compound, space group, system, theory, (11-20) out-of-plane strain [%]
K2BaMnV2O8, P-3m1, +2% biaxial strain in the (11-20) plane, r²SCAN, -1.332
Ga4AlBAs6, P3m1, -1% biaxial strain in the (11-20) plane, HSE, 0.554
Sn5Pb4Si3, P3m1, +3% biaxial strain in the (11-20) plane, r²SCAN, -1.764
Sc4C2SbAs, P-6m2, +1% biaxial strain in the (11-20) plane, r²SCAN, -0.943
Zr3PdNiCuAl3, P-6, (11-20) plane strained biaxially by -0.75%, r²SCAN, 0.727
TaNbRuCo3, R3m, (11-20) plane strained biaxially by +0.8%, GGA-PBEsol, -0.608
8H-SiC, -, (11-20) plane strained biaxially by -2.4%, HSE, 0.943
FeCoSi, P3m1, (11-20) plane strained biaxially by -1%, GGA-PBEsol, 0.769
Ga2Al4AsBi5, P3m1, (11-20) plane strained biaxially by -1%, GGA-PBEsol, 0.793
Ga3Al3P4N2, P3m1, (11-20) plane strained biaxially by -3.6%, HSE, 2.716
Pd2Si, P-62m, (11-20) plane strained biaxially by -2%, r²SCAN, 3.088
AuNiSn, P-62m, (11-20) plane strained biaxially by -0.8%, r²SCAN, 1.498
TiPtS2Se2, P-3m1, (11-20) plane strained biaxially by -1.5%, r²SCAN+rVV10, 0.636
MgCd3Zn2S6, P3m1, (11-20) plane strained biaxially by -3%, HSE, 3.397
ZrTiVN3, P3m1, (11-20) plane strained biaxially by -3%, r²SCAN, 2.594
AgCN, R3m, (11-20) plane strained biaxially by +0.5%, HSE06+D3, -0.555